Relaxed structures from a DFT study of the aqueous cleavage of the Si-O bond of Si(OH)3-OAs(OH)2 (a cluster model of arsenic-doped oxide) by acid hydrolysis with H3O⁺; 3 further explicit waters

They can include metastable forms and fragments. Learned potentials proposed many of the starting structures.

The products' complex (1 As, 14 H, 10 O and 1 Si atoms, charge +1, singlet), relaxed in B3LYP-D4 in a continuum of water:
26
pbc="F F F"
O 1.848 -0.602 2.622
As 2.065 1.038 2.014
O 0.157 1.599 2.31
O 1.842 0.67 0.287
Si -0.523 -2.033 -0.107
O 0.661 -1.324 -0.964
O -0.07 -2.272 1.454
O -0.906 -3.489 -0.723
O 0.771 2.416 -1.354
O -1.384 1.698 0.299
O 0.477 0.368 -3.214
O -1.785 -0.979 -0.104
H 1.161 -1.145 2.16
H 0.121 2.457 2.772
H 1.165 -0.604 -0.487
H 0.272 -3.142 1.719
H -1.143 -3.581 -1.658
H -0.088 2.359 -0.887
H 1.548 1.45 -0.288
H 0.669 1.783 -2.105
H -0.47 1.657 1.479
H -2.226 2.143 0.484
H -0.399 0.343 -3.627
H 0.453 -0.33 -2.524
H -1.606 0.756 0.096
H -2.608 -1.235 0.344
